Computed values

reaction Si2H6* → 2 SiH3* on Si-terminated tetragonal MoSi2(112) precovered with 1.8 C6H6 per nm², periodic surface cell of 1.65 square nanometres / rev-vdW-DF2 (remark: this method missed its lab check on clean surfaces' barriers; the clean surface's cell may differ in width) / ETS(covered) − ETS(clean), both relative to the gas phase: 0.29 eV
reaction Rh(EtCp)(CO)2* + H* → Rh(CO)2* + EtCpH* on Rh(111) precovered with 10.2 H per nm², 1.57 nm² cell, EtCpH: 1-ethylcyclopentadiene / r2SCAN+rVV10//rev-vdW-DF2 (remark: the same calculation in rev-vdW-DF2 missed its lab check on clean surfaces' barriers; the barrier may be too high, as the path starts above the reactants' lowest state; the clean surface's value is doubtful; the slab's lower magnetic state isn't used; the clean surface's cell may differ in width) / ETS(covered) − ETS(clean), both relative to the gas phase: 1.13 eV
the reaction N2H4* → NH2NH* + H* on Ir(211) precovered with 1.6 hfac per nm², 1.82 nm² cell, hfac: hexafluoroacetylacetonate / optB88-vdW//rev-vdW-DF2 (remark: the same calculation in rev-vdW-DF2 missed its lab check on clean surfaces' barriers; the clean surface's cell may differ in width) / ETS(covered) − ETS(clean), both relative to the gas phase: -0.30 eV
Si2Cl6* → SiCl2SiCl3* + Cl* on Si-terminated C54-TiSi2(111) with 5.1 I/nm² preadsorbed, periodic surface cell of 1.36 square nanometres / RPBE//rev-vdW-DF2 (remark: the layer rearranges into a higher form than its reference, and a lower one may exist; only an estimate, as no saddle converged; it binds differently on the clean surface) / ETS(covered) − ETS(clean), both relative to the gas phase: 2.75 eV
the reaction SiHCl3* → SiCl3* + H* on Si-terminated CoSi2(111) precovered with 1.3 iPr-amd per nm², 1.49 nm² cell, iPr-amd: N,N'-diisopropylacetamidinate / RPBE//rev-vdW-DF2 (remark: the clean surface's cell may differ in width) / ETS(covered) − ETS(clean), both relative to the gas phase: 1.13 eV
dissociation of adsorbed SiH3CH3 into SiH2CH3* and H* on Si-terminated Mo3Si(110) bearing 7.4 CH3 per nm², periodic surface cell of 1.35 square nanometres / r2SCAN+rVV10//rev-vdW-DF2 (remark: the same calculation in rev-vdW-DF2 missed its lab check on clean surfaces' barriers; the layer has a lower arrangement that the search missed; the layer rearranges into a higher form than its reference, and a lower one may exist) / ETS(covered) − ETS(clean), both relative to the gas phase: 1.11 eV
the reaction Co(CH2CHCH2)(CO)3* → Co(CH2CHCH2)(CO)2* + CO* on Co/Si-terminated CoSi(100) precovered with 5.1 I per nm², 1.56 nm² cell / r2SCAN+rVV10//rev-vdW-DF2 (remark: the same calculation in rev-vdW-DF2 missed its lab check on clean surfaces' barriers; the slab's lower magnetic state isn't used; it binds differently on the clean surface; the clean surface's value is doubtful) / ETS(covered) − ETS(clean), both relative to the gas phase: 3.25 eV
reaction Mo(PhMe)2* → Mo(cyclo[C(CH2)CHCHCHCHCH])(PhMe)* + H* on Mo(110) precovered with 9.1 O per nm², periodic surface cell of 1.75 square nanometres / optB88-vdW//rev-vdW-DF2 (remark: the same calculation in rev-vdW-DF2 missed its lab check on clean surfaces' barriers; the barrier may be too high, as the path starts above the reactants' lowest state; the layer rearranges into a higher form than its reference, and a lower one may exist; it binds differently on the clean surface; the clean surface's cell may differ in width) / ETS(covered) − ETS(clean), both relative to the gas phase: 1.11 eV